First-principles data

4H-SiC, Mg-F pair (Mg<sub>Si</sub>–F<sub>C</sub>), 4H polytype, charge 0, spin 1/2, on the hexagonal site of C and the quasi-cubic site of Si, about C1 symmetry, nucleus: Mg with 1 F at 2.06 Å and 3 C at 2.06 to 2.07 Å, part of the defect, 3.26 Å from the atom with the most spin
functional: PBEsol on HSE06 geometries
remark: this charge is never the stable one
²⁵Mg quadrupolar coupling constant C<sub>Q</sub>: 21.0 MHz
N↑ − N↓ in the atom's Voronoi cell: 0.029 electrons

theta-Al<sub>2</sub>O<sub>3</sub>, Mg-Mg pair (Mg<sub>Al</sub>–Mg<sub>Al</sub>), charge +1, spin 3/2, on the Al site with 4 O at a mean 1.77 Å and the Al site with 6 O at a mean 1.93 Å, about C1 symmetry, nucleus: Mg with 6 O at 1.96 to 2.12 Å, part of the defect, 2.06 Å from the atom with the most spin
functional: DD-PBE0 on HSE06 geometries
²⁵Mg quadrupolar coupling constant C<sub>Q</sub>: 6.46 MHz
N↑ − N↓ in the atom's Voronoi cell: -0.004 electrons

BN (space group F-43m), H-Mg pair (H<sub>i</sub>–Mg<sub>B</sub>), charge +1, spin 1/2, about Cs symmetry, nucleus: Mg with 4 N at 1.83 to 1.86 Å, part of the defect, 1.86 Å from the atom with the most spin
functional: r2SCAN on HSE06 geometries
remark: probably depends on the cell's size
²⁵Mg quadrupolar coupling constant C<sub>Q</sub>: -10.8 MHz
N↑ − N↓ in the atom's Voronoi cell: 0.017 electrons

C (space group Fd-3m), Mg on C's site next to a vacancy of C, charge -1, spin 3/2, about C2h symmetry, nucleus: Mg with 6 C at 2.06 to 2.09 Å, part of the defect, 2.08 Å from the atom with the most spin
functional: PBEsol on HSE06 geometries
remark: the ground state is unsure; not a gapped ground state in this method
²⁵Mg quadrupolar coupling constant C<sub>Q</sub>: 23.0 MHz
N↑ − N↓ in the atom's Voronoi cell: 0.128 electrons